Simulation summary

| formula | space group | case | functional | remark | E_vac − E_CBM [eV] |
|---|---|---|---|---|---|
| (001) CuS2Sr surface | Cmcm, No. 63 | 9.0 Å slab | r²SCAN | - | 4.0 |
| Cl2Se2Zr | C2/m, No. 12 | two-dimensional structure, 2 ML | DFT-LDA | - | 4.8 |
| (100) GaIn2PSb2 surface | I-4m2, No. 119 | 4.4 Å slab | DFT-LDA | - | 4.0 |
| Sr2IrNiO6 | I4/m | (100) surface, 5.5 Å film | r²SCAN+rVV10 | - | 5.0 |
| (010) As2In2ORb2 surface | C2/m, No. 12 | 6.4 Å slab | GGA-PBEsol | - | 3.3 |
| (111) cadmium oxide surface | Pm-3n, No. 223 | 7.2 Å slab | DFT-LDA | - | 5.2 |
| YInO3 | Pnma | (001) surface, 5.5 Å film | r²SCAN+D3(BJ) | - | 3.7 |
| (100) ordered In0.5Ga0.5AlO3 surface | C2/c, No. 15 | 8.0 Å slab | HSE | - | 4.6 |
| (100) NbO4Ru surface | P-421m, No. 113 | 9.6 Å slab | r²SCAN+D3(BJ)-ATM | - | 6.3 |
| BRbS2 | - | slab cut parallel to the (11-20) plane, thickness ≈ 8 Å, Na substituted for the outermost Rb | r²SCAN | - | 2.0 |
| (100) O6TiZr2 surface | P42/mnm, No. 136 | 9.5 Å slab | r²SCAN | - | 4.4 |
| (001) aluminum phosphide surface | P42/mnm, No. 136 | 15.6 Å slab | TASK | - | 3.1 |
| (0001) Co3La3Sb surface | P63/m, No. 176 | 4.2 Å slab | HSE | doubtful | 2.6 |
| (100) Ag2AsS4Tl surface | I222, No. 23 | 10.0 Å slab | v2-sregTM | doubtful: the cells may differ in a second way, such as a distortion that only some of them made, so their differences needn't come from the stated change | 4.1 |
| (010) ordered Sn0.5Ge0.25Si0.25 surface | Pm, No. 6 | H-capped slab of thickness 10.6 Å | HSE | - | 3.4 |
| (010) S2SnSr surface | P21/m, No. 11 | 6.2 Å slab | PBEsol+D3(BJ) | - | 3.6 |